{"formula": "YbCuW2O8 (ytterbium copper tungsten oxide)", "sg": "P2/c", "case": "T = 600 K", "xc": "r2SCAN", "lattice thermal conductivity [W/(m K)]": 1.2, "isotopically pure lattice thermal conductivity [W/(m K)]": 1.2, "lattice thermal conductivity in 100 nm grains [W/(m K)]": 1.1, "lattice thermal diffusivity [mm²/s]": 0.37, "isochoric heat capacity [MJ/(m³ K)]": 3.15, "heat capacity weighted anharmonic linewidth percent of frequency": 7.9}
{"formula": "Sr3Ga2O6 (strontium gallium oxide)", "sg": "I4/mmm", "case": "T = 600 K", "xc": "r2SCAN", "lattice thermal conductivity (a) [W/(m K)]": 3.3, "lattice thermal conductivity (b) [W/(m K)]": 3.3, "lattice thermal conductivity (c) [W/(m K)]": 2.5}
{"formula": "Rb2S3 (rubidium trisulfide)", "sg": "Cmc21", "case": "T = 300 K", "xc": "r²SCAN+rVV10", "lattice thermal conductivity [W/(m K)]": 0.88, "isotopically pure lattice thermal conductivity [W/(m K)]": 0.88, "lattice thermal conductivity in 100 nm grains [W/(m K)]": 0.72, "lattice thermal diffusivity [mm²/s]": 0.67, "isochoric heat capacity [MJ/(m³ K)]": 1.31, "heat capacity weighted anharmonic linewidth percent of frequency": 5.1}
{"formula": "PtAlO4 (platinum aluminum oxide)", "sg": "I41md", "case": "T = 300 K", "xc": "r2SCAN", "lattice thermal conductivity [W/(m K)]": 41, "isotopically pure lattice thermal conductivity [W/(m K)]": 42, "lattice thermal conductivity in 100 nm grains [W/(m K)]": 17, "lattice thermal diffusivity [mm²/s]": 14, "isochoric heat capacity [MJ/(m³ K)]": 2.86, "heat capacity weighted anharmonic linewidth percent of frequency": 0.57}
{"formula": "Cu(IO3)2", "sg": "P21", "case": "at 300 K", "xc": "r2SCAN", "lattice thermal conductivity [W/(m K)]": 1.6, "isotopically pure lattice thermal conductivity [W/(m K)]": 1.6, "lattice thermal conductivity in 100 nm grains [W/(m K)]": 1.3, "lattice thermal diffusivity [mm²/s]": 0.72, "isochoric heat capacity [MJ/(m³ K)]": 2.21, "heat capacity weighted anharmonic linewidth percent of frequency": 3.5}
{"formula": "Hf2TiNi2Rh2As4", "sg": "Pm", "case": "at 600 K", "xc": "r2SCAN", "remark": "metallic, and in good metals electrons carry most of the heat; the lattice part leaves out scattering by electrons, so may be too high", "lattice thermal conductivity (a) [W/(m K)]": 1.7, "lattice thermal conductivity (b) [W/(m K)]": 2.2, "lattice thermal conductivity (c) [W/(m K)]": 2.1}
{"formula": "Cr2Al", "sg": "I4/mmm", "case": "at 600 K", "xc": "r2SCAN", "remark": "metallic, and in good metals electrons carry most of the heat; the lattice part leaves out scattering by electrons, so may be too high", "lattice thermal conductivity (a) [W/(m K)]": 28, "lattice thermal conductivity (b) [W/(m K)]": 28, "lattice thermal conductivity (c) [W/(m K)]": 22}
{"formula": "orthorhombic SiS2", "sg": "Ibam", "case": "at 600 K", "xc": "r²SCAN+rVV10", "lattice thermal conductivity [W/(m K)]": 5.5, "isotopically pure lattice thermal conductivity [W/(m K)]": 5.6, "lattice thermal conductivity in 100 nm grains [W/(m K)]": 4.7, "lattice thermal diffusivity [mm²/s]": 3.5, "isochoric heat capacity [MJ/(m³ K)]": 1.60, "heat capacity weighted anharmonic linewidth percent of frequency": 4.6}
{"formula": "Ca2SiSe4", "sg": "Ama2", "case": "T = 300 K", "xc": "r²SCAN+rVV10", "lattice thermal conductivity [W/(m K)]": 0.53, "isotopically pure lattice thermal conductivity [W/(m K)]": 0.55, "lattice thermal conductivity in 100 nm grains [W/(m K)]": 0.50, "lattice thermal diffusivity [mm²/s]": 0.35, "isochoric heat capacity [MJ/(m³ K)]": 1.50, "heat capacity weighted anharmonic linewidth percent of frequency": 7.8}
{"formula": "GaVO4 (gallium vanadate)", "sg": "Cmcm", "case": "T = 300 K", "xc": "r2SCAN", "lattice thermal conductivity [W/(m K)]": 13, "isotopically pure lattice thermal conductivity [W/(m K)]": 13, "lattice thermal conductivity in 100 nm grains [W/(m K)]": 7.6, "lattice thermal diffusivity [mm²/s]": 4.9, "isochoric heat capacity [MJ/(m³ K)]": 2.60, "heat capacity weighted anharmonic linewidth percent of frequency": 1.6}
{"formula": "PtVO4", "sg": "I41md", "case": "at 600 K", "xc": "r2SCAN", "lattice thermal conductivity (a) [W/(m K)]": 8.5, "lattice thermal conductivity (b) [W/(m K)]": 8.5, "lattice thermal conductivity (c) [W/(m K)]": 13}
{"formula": "NdS2 (neodymium disulfide)", "sg": "P21/c", "case": "T = 300 K", "xc": "r2SCAN", "lattice thermal conductivity [W/(m K)]": 3.1, "isotopically pure lattice thermal conductivity [W/(m K)]": 3.1, "lattice thermal conductivity in 100 nm grains [W/(m K)]": 2.2, "lattice thermal diffusivity [mm²/s]": 1.8, "isochoric heat capacity [MJ/(m³ K)]": 1.72, "heat capacity weighted anharmonic linewidth percent of frequency": 1.7}